First-principles data

Formula & Symmetry & System & Theory & Remark & Result \\
\hline
otherwise clean Si(001)-(2×1) surface & - & band of the Si-Cl stretch of Cl bonded to Si (mixed with the motion of the slab's own bonds; one mode per cell) at the reacting site before the step Cl* + H* → HCl(g) (at the two atoms of one dimer (Si-Cl and Si-H)), supercell cross-section 2.4 nm² & r2SCAN+rVV10 & - & harm. freq. 522 1/cm; harmonic vibrational frequency upon H-to-D isotopic substitution 534 1/cm \\
CH3CH(CH3)NCHCNCH(CH3)CH3 adsorbed on the (111) facet of CoSi2 with Si as the terminating layer & - & - & RPBE//rev-vdW-DF2 & the same calculation in rev-vdW-DF2 missed its lab check & formation energy (gas-phase references: CH4, NH3, H2) 9.12 eV \\
a-Si3N4 with 4.3 NH2/nm² and 4.3 NH/nm² & - & reaction N-H* + Ru(tmm)(CO)3 → N-Ru(CO)3(tmm·H)* (Ru(tmm)(CO)3 = tricarbonyl(trimethylenemethane)ruthenium) at a full inhibitor layer of benzoic acid (bound by PhCOOH + NH2* → C7H5O2* + NH3; 4.3 per nm²), less one molecule per cell,, 1.16 nm² surface unit cell, gas-phase pressure of 10 Pa & transition-state theory on ωB97M-V//r2SCAN+rVV10 & not checked against measurements; from a constrained structure, not a true saddle; its edge-sharing tetrahedra may be unusually reactive; one patch of a glass that a learned potential made; the slab has a lower form; the true top may be higher; with estimated vibrations & lg(k/s⁻¹) for the reaction starting from the adsorbed state, 250 °C -12.5 \\
gas-phase reaction Hf(NMe2)3(StBu) → Hf(NMe2)3(SH) + Me2C=CH2 & - & - & ωB97M(2)//PBE0-D3(BJ) & not checked against measurements & enthalpy of reaction at 298 K 67.9 kJ/mol \\
clean Cu(111) & - & reaction [CH3O3S]* + Ru(tmm)(CO)3 → [CH3O3S]Ru(tmm)(CO)2* + CO (Ru(tmm)(CO)3 = tricarbonyl(trimethylenemethane)ruthenium) at a full inhibitor layer of methanesulfonic acid (bound by MeSO3H → CH3SO3* + ½ H2; 5.4 per nm²), less one molecule per cell,, simulation cell cross-section 1.48 nm² & r2SCAN+rVV10 & the reference layer relaxed to a lower form & net Bader charge of the reacting O atom at the TS -1.39 e; net Bader charge of the reacting Ru atom at the TS 0.88 e; net Bader charge of the reacting C atom at the TS 1.15 e \\
amorphous In-Ga-Zn oxide (In:Ga:Zn = 5:1:3) & - & O atom (bonded to 1 In and 3 Zn; 3.72 Å from the defect) at an O vacancy (charge +2; the missing O was bonded to 2 In, 1 Ga and 1 Zn; nearest metals In at 2.3 Å, In at 2.3 Å, Zn at 2.5 Å, Ga at 2.9 Å and In at 3.3 Å) & LAK on r2SCAN geometries & such values missed their lab check; a learned potential made the glass; the structure isn't a minimum in HSE06; includes a lasting rearrangement of the glass & ¹⁷O NMR quadrupolar coupling parameter C_Q 2.74 MHz \\
H interstitial defect in amorphous In2O3 & - & mean across sites, EF at CBM, reservoir ½H2 & r²SCAN & a learned potential made the glass; not checked against measurements; some of its traps are shallow in r2SCAN, and may ionise in a larger cell & formation energy in charge state -1 0.97 eV \\
vacancy-compensated Ga-doped Pca2₁ Hf0.5Zr0.5O2, Ga on 12.5% of cation sites and vacancies on 3.12% of O sites & - & (111) film, εxx = εyy = 0%, single SQS cell (Hf14Zr14Ga4O62) & r2SCAN+rVV10 & - & average Bader charge per Ga atom 2.00 e; average Bader charge per Hf atom 2.72 e; average Bader charge per Zr atom 2.68 e; average Bader charge per O atom -1.35 e \\
bare anatase TiO2(101) & - & ordered monolayer of the sulfonic acid C18H38O3S (R-SO3H → RSO3* + H*, R = octadecyl, H* on a surface anion), 3.45 molecules per nm², 2 per cell & rev-vdW-DF2 & this kind of calculation missed its lab check; such changes were mostly too negative & change in work function after coating, taken as the vacuum-level step with band bending neglected -0.40 eV \\
amorphous MoO3 with 4.1 OH/nm² (model of the native oxide on Mo) & - & HfCl4 adsorbed on a full inhibitor layer of butanethiol (bound by BuSH + OH* → C4H9S* + H2O; 4.1 per nm²), less one molecule per cell,, 1.46 nm² surface unit cell, gas-phase pressure of 10 Pa & transition-state theory on optB88-vdW//r2SCAN+rVV10 & not checked against measurements; one patch of a glass that a learned potential made; with estimated vibrations & log10 of the fractional coverage of physisorbed or chemisorbed intact molecules in equilibrium with the gas at 250 °C, not counting reactions -0.8 \\
Si dangling bond (backed by two N and one O) with added NH2 near the interface of Si4O5N2 on Si(001) & - & 1.9 Å into the a-Si4O5N2 from interface 1 & r²SCAN & one site in one model; the site was built around H, so may be tight; a lower structure may be missing; not checked against measurements & dissociation energy into the defect plus a free NH2 radical (positive if bound), charge 0 conserved 4.60 eV; binding energy (positive if bound) relative to a free NH2 radical (Fermi level at the VBM of Si) 3.91 eV; binding energy (positive if bound) relative to a free NH2 radical (Fermi level at mid-gap of Si) 4.29 eV; binding energy (positive if bound) relative to a free NH2 radical (Fermi level at the CBM of Si) 4.60 eV \\
aqueous F⁻ etch step on SiN_x (cage cluster Si4(NH)6, Si-N bond broken at corner Si(NH2)-NH, other corners H-passivated) & - & with 3 extra explicit water molecules and 1 M etchant, via an associative route & LC-ωPBE-D3(BJ)/SMD//B3LYP-D4 & this method missed its lab check & Gibbs energy ΔG of the post-reactive complex relative to the reactants at infinite separation (25 °C) -12.6 kJ/mol \\
amorphous oxide of In and Zn in the atomic ratio 2:1 & - & Zn atom (bonded to 4 O; 3.33 Å from the defect) at an O vacancy (charge 0; the missing O was bonded to 2 In and 2 Zn; nearest metals In at 1.7 Å, Zn at 2.2 Å, In at 2.4 Å, Zn at 2.6 Å and Zn at 3.3 Å) & LAK on r2SCAN geometries & such values missed their lab check; a learned potential made the glass & electric quadrupole interaction constant C_Q(⁶⁷Zn) 21.9 MHz \\
amorphous In-Ga-Zn oxide (In:Ga:Zn = 3:2:1) & - & O atom (bonded to 2 In and 2 Ga; 2.48 Å from the defect) at an O vacancy (charge 0; the missing O was bonded to 2 In and 1 Ga; nearest metals In at 1.7 Å, In at 1.8 Å, Ga at 2.4 Å, In at 3.0 Å and Ga at 3.4 Å) & HSE06 on r2SCAN geometries & such values missed their lab check; a learned potential made the glass & ¹⁷O NMR quadrupolar coupling parameter C_Q 3.44 MHz \\
ScF3(100) surface at a six-coordinate site & - & reaction ScI* + F* + HI(g) → ScI2* + HF(g) at a top Sc atom (originally bonded to 6 F), 1.62 nm^2 surface supercell & rev-vdW-DF2//r2SCAN+rVV10 & not checked against measurements & ligand-uptake reaction energy 0.16 eV \\
near-interface O vacancy in a-Al2O3/β-Ga2O3(-201) & - & 3-coordinated site (all Al) in amorphous Al2O3, 3.4 Å away from interface 2 & HISS & one site in one model; one charge is only metastable; a nearby site is lower; a lower state of another sort isn't counted; a lower structure may be missing; the same calculation in HSE06 missed its lab check & charge transition level (CTL) +2/+1 with the β-Ga2O3 VBM set to zero 5.50 eV \\
self-trapped holes (peroxide, charge state +2) in amorphous In-Ga-O (In:Ga = 3:1) & - & on atoms within a few Å of an O site at the VBM, initially bonded to Ga (1.90 Å), In (2.13 Å) and In (2.18 Å), EF at the CBM, relative to the pristine film & DD-PBE0 & a learned potential made the glass; not checked against measurements, and a related check on crystals missed; one site in one model; includes a lasting rearrangement of the glass & formation energy in charge state +2 2.88 eV \\
InP(100)-(2×2), ending in P dimers with one H each & - & etch step *PH + HI(g) → I (on 1 P) + *PH-H (HI splitting its H-I bond), 1.39 nm^2 surface supercell & HSE06-D3(BJ)//r2SCAN+rVV10 & not checked against measurements; a lower path may exist & reaction barrier with respect to the adsorbed reactant 1.04 eV; transition-state energy vs. reactants at infinite separation 0.61 eV; activation energy of the reverse reaction 0.07 eV \\
Cl diffusion along the Σ3(111)[1-10] symmetric tilt GB in bcc Mo & - & - & GGA-PBEsol & the same calculation in r2SCAN missed its lab check & relative energy of substitutional Cl, referenced to the most stable Cl state there 0.00 eV; interstitial or interstitialcy Cl defect energy, with the most stable Cl state there as zero 0.13 eV \\
gaseous BH2Br & - & name: bromoborane & B2GP-PLYP-D3(BJ)//ωB97X-D3(BJ) & - & vertical ionization energy 10.83 eV; adiabatic ionization energy (AIE) 10.75 eV \\
Si dangling bond back-bonded to two Si and one O near the HfO2/Si(001) interface & - & 0.6 Å into the Si from interface 2, the lower (001) face of Si against HfO2, total charge 0, reaction: Si-H → H in one of that atom's back bonds & RPBE & one path at one site in one model; the same calculation in HSE06 missed its lab check & forward activation energy 1.88 eV; reverse reaction barrier 0.04 eV; reaction energy, ΔE 1.85 eV \\
gas-phase dissociative ionization e⁻ + ZrCp(NH2)2 → Zr(NH2)2⁺ + Cp + 2 e⁻ & - & - & r2SCAN-D4//ωB97X-D3(BJ) & not checked against measurements & thermodynamic threshold (T = 0 K) 10.34 eV \\
Si–O hydrolysis (cluster: Si(OH)F2-OSiH3, model for: SiO2, reagent and solvent: water) & - & extra explicit H2O: 3, medium: pure water, mechanism: associative & LC-ωPBE-D3(BJ)/SMD//B3LYP-D4 & this method missed its lab check & ΔG‡(25 °C, largest rise from reactants or any earlier minimum) 45.6 kJ/mol; common logarithm of the transition-state theory (TST) rate per bond per second in pure water at 25 °C 4.8 \\
ruthenium metal & P63/mmc & free-standing 2.99 nm thick (0001) film, slab of 14 atomic layers, ordered O adlayer (7.9 atoms/nm²) on the top surface & RPBE on rescaled r2SCAN geometries & not checked against measurements & oxygen adsorption energy ΔE_ads per adatom (referenced to ½ O2, negative if favorable, without zero-point correction) -2.37 eV \\
the first intermediate in the aqueous cleavage of the Si-N bond of Si(OH)3-NHSi(OH)3 (a cluster model of silicon nitride) by water & - & 3 further explicit waters, in pure water, associative path; at this point: adduct & ωB97M-V/SMD//B3LYP-D4 & - & Wiberg bond index (WBI) for the Si-N bond to the departing group 0.48; IAO-derived charge of the silicon center 1.86 e; q_IAO(leaving N) -0.96 e \\
bond scission of adsorbed RhO(CH2CHCHCH2) that gives Rh(CH2CHCHCH2)* and O* on rhodium (111) & - & - & rev-vdW-DF2 & this method missed its lab check; the saddle has no imaginary mode on a rigid slab; DFT didn't follow the whole path & activation energy from the adsorbed reactant 0.02 eV \\
amorphous InGaZnO4 quenched at 3 K/ps & - & H atom (neighbours In at 2.02 Å (which has 5 O), Ga at 2.13 Å (5 O); nearest O at 2.24 and 2.34 Å) with the most spin in its sphere at interstitial H (charge 0; as H on metal; nearest metals In at 2.0 Å, Ga at 2.1 Å, Ga at 2.7 Å, Ga at 2.7 Å and In at 2.8 Å) & LAK on r2SCAN geometries & a learned potential made the glass; the structure isn't a minimum in HSE06; this form is never the stable one in HSE06 & ¹H a_iso 1082 MHz; principal value of A(¹H) with the smallest magnitude 1076 MHz; principal ¹H hyperfine coupling constant of intermediate magnitude 1080 MHz; principal hyperfine parameter Aii of ¹H (largest in magnitude) 1089 MHz \\
dititanium nitride & P42/mnm & O trapped at a vacancy of Ti & r2SCAN+rVV10 on rescaled r2SCAN geometries & not checked against measurements & common logarithm of the vacancy content per matrix atom that puts half of the O in O–vacancy complexes at 100 °C -6.1; common logarithm of the vacancy content per matrix atom that puts half of the O in O–vacancy complexes at 400 °C -3.6; common logarithm of the vacancy content per matrix atom that puts half of the O in O–vacancy complexes at 800 °C -2.4 \\
m-hafnium dioxide & - & La replacing Hf (La_{Hf}), net charge +1, spin quantum number 1, approx. C1 local symmetry & PBEsol on HSE06 geometries & a lower, rearranged state exists & total hafnium spin population -0.04 electrons; total lanthanum spin population 0.05 electrons; total oxygen spin population 2.00 electrons \\
added Cu atom in a-TiO2 & - & q = +1 e, averaged over the simulation cells & r²SCAN & a learned potential made the glass & Bader charge of Cu at the migration saddle point 0.82 e; transition-state total magnetic moment for migration 0 μ_B; nearest-neighbor distance of Cu at the transition state of migration 1.83 Å; E_strain(TS) of the amorphous host, migration 1.13 eV \\
dissociative electron attachment to gas-phase GeF3Br yielding GeF2Br⁻ + F & - & - & B2GP-PLYP-D3(BJ)//ωB97X-D3(BJ) & not checked against measurements & thermodynamic threshold (T = 0 K) 1.39 eV \\
the gas-phase reaction Sb(OtBu)3 → Sb(OH)(OtBu)2 + Me2C=CH2 & - & - & PBE0-D3(BJ) & not checked against measurements & one-step enthalpy of the transition state relative to the reactants at 298 K 217.7 kJ/mol; activation entropy ΔS‡ at T = 298 K and p = 1 bar for a single step 15 J/(mol K) \\